First-principles data

Pca2_1 ZrO2 (111) slab in vacuum (5 cation layers), P ∥ c, NH2⁻(ads) on the P+ face and H⁺(ads) on the P− face, 1 of each per 46 Å² cell by r2SCAN+rVV10 (remark: not checked against measurements) -> diagonal component of the surface stress tensor along the 7.17 Å cell edge (tension positive) 5.07 N/m, surface stress perpendicular to the 7.17 Å cell edge (tensile positive) 2.45 N/m, absolute value of the shear surface stress τxy with x parallel to the 7.17 Å lattice vector 0.07 N/m